| Compound | Symmetry | System | Functional | Remark | Result |
|---|---|---|---|---|---|
| ReTe₂ (rhenium ditelluride) | No. 205 | - | rev-vdW-DF2 | doubtful | DOS within ~0.4 eV of EF 1.024 states/eV per atom; energy relative to the R3m phase 35.93 meV atom⁻¹ |
| Si2CGe | Cm | +1.2% uniaxial strain along [100] | PBE+D3(BJ) | - | DOS within ~0.4 eV of EF 0.169 states/eV per atom |
| ordered W₀.₂₅Mo₀.₇₅Si₂ | No. 12 | - | r2SCAN | - | DOS within ~0.4 eV of EF 0.095 states/eV per atom |
| VSiC₂ | No. 156 | - | RPBE | - | DOS within ~0.4 eV of EF 0.510 states/eV per atom |
| NbW3S7Se | Pm | -2% biaxial strain in the (001) plane | r2SCAN+rVV10 | doubtful: the average over energy may be far from the value at the Fermi level itself, and can even change the other way | DOS within ~0.4 eV of EF 0.230 states/eV per atom |
| ZrTaWC₃ | No. 164 | P-3m1 atomic arrangement with 0% mixed pairs | LDA | - | DOS within ~0.4 eV of EF 0.330 states/eV per atom |
| Hf₃Al₃C₅ | No. 194 | (0001) plane strained biaxially by -2% | optB88-vdW | - | DOS within ~0.4 eV of EF 0.081 states/eV per atom |
| SbB₇P₈ | No. 25 | - | r2SCAN+D3(BJ) | - | DOS within ~0.4 eV of EF 0.225 states/eV per atom |
| HfCo₅NiGe₆ | No. 35 | +2.25% [100] uniaxial strain, lateral dimensions fixed | PBEsol | - | DOS within ~0.4 eV of EF 0.727 states/eV per atom; spin polarisation in the vicinity of the Fermi level 1.76 %; maximum local spin moment 0.214 μ_B; energy difference ΔE with respect to the unstrained lattice 5.722 meV atom⁻¹; uniaxial normal stress (compression negative) 6.410 GPa |
| WMo₂ReS₈ | No. 156 | sheared by +3% between the [1-100] and [11-20] axes | PBE+D3(BJ) | - | DOS within ~0.4 eV of EF 0.257 states/eV per atom; energy difference ΔE with respect to the unstrained lattice 3.811 meV atom⁻¹; shear stress 2.330 GPa |
| PtAg₆CuAl₈ | No. 47 | - | r2SCAN | - | DOS within ~0.4 eV of EF 0.315 states/eV per atom |
| Ta4RuAl11 | C222 | - | LAK | - | DOS within ~0.4 eV of EF 0.366 states/eV per atom |